Q: What does r2SCAN give for Ba2Zn3InGe4 (P-4m2)?
A: The imaginary part of the interband dielectric function at 3 eV is 19 and the imaginary part of the interband dielectric function at 5 eV is 6.5.

Task: estimate the r2SCAN result for Y$_2$RuPtC (P4/mmm).
Answer: CIELAB lightness L* 72, a* 6, b* value 6 and C* value in CIELAB color space 9

Q: What does r2SCAN give for Ti$_4$BC$_2$ (Cmcm)?
A: The imaginary part of the interband dielectric function at 0.5 eV is 55, the imaginary part of the interband dielectric function at 0.75 eV is 34, the imaginary part of the interband dielectric function at 1 eV is 25, the imaginary part of the interband dielectric function at 1.25 eV is 16, the imaginary part of the interband dielectric function at 1.5 eV is 16 and the imaginary part of the interband dielectric function at 2 eV is 19.

Q: What does r2SCAN give for Sr$_2$Ni$_3$IrSb$_4$ (P$\bar{4}$m2)?
A: The average atomic basin volume of strontium from Bader analysis is 18.3 Å3, the average atomic basin volume of nickel from Bader analysis is 16.1 Å3, the average atomic basin volume of iridium from Bader analysis is 24.5 Å3 and the average atomic basin volume of antimony from Bader analysis is 25.2 Å3.

Q: What does r2SCAN give for VMoGe$_4$ (C2/m)?
A: The ΔH$_f$ is -0.09 eV per atom.

Task: estimate the r2SCAN shifted to the HSE06 gap result for GeF$_3$ (P4$_2$/mcm).
Answer: ordinary refractive index at 589 nm 1.70 and refractive index at 589 nm for light polarized along c 1.69

Q: What does HSE06 give for BiO(NO$_3$) (Aem2)?
A: The computed minimum direct band gap is 4.41 eV, the computed E$_{gap}$ with SO coupling is 3.68 eV and the computed minimum vertical band gap in the presence of SOC is 3.96 eV.

Q: What does r2SCAN give for oxyapatite (Ca$_{10}$O(PO$_4$)$_6$)?
A: The ∂E$_g$/∂p is -25.2 meV/GPa, the computed volume deformation potential of the band gap a$_V$ is 1.89 eV, the computed direct-gap volume deformation potential a$_V$ is 1.90 eV and the bulk modulus under hydrostatic loading is 74.9 GPa.